Calculated properties

PBEsol run on wurtzite GaN with Ca on 4.17% of the cation sites and Hf on 4.17% of the cation sites, stress-free, one quasi-random Ga44Ca2Hf2N48 cell, uniform polarization reversal through the layered hexagonal structure (remark: not checked against measurements) finished: ΔEsw (switching barrier) = 389.7 meV per formula unit, ΔE between final and initial polarization states, E_final − E_initial, with dopants kept on their original sites = 3.4 meV per formula unit, ½ΔP on switching, c-axis component = 129.1 μC/cm²
HSE06 on r2SCAN geometries run on melt-quenched amorphous InGaZnO4 (quench rate 3 K/ps), O atom (bonded to 2 In, 1 Ga and 1 Zn; 3.19 Å from the defect) at interstitial H (charge -1; as a hydroxyl; nearest metals In at 2.3 Å, Ga at 2.5 Å, In at 2.5 Å, Ga at 2.8 Å and Zn at 3.0 Å) (remark: such values missed their lab check; a learned potential made the glass; metals trap two of the electrons, and in HSE06 such forms are almost never as stable as charge +1) finished: oxygen-17 quadrupolar coupling C_Q = -2.12 MHz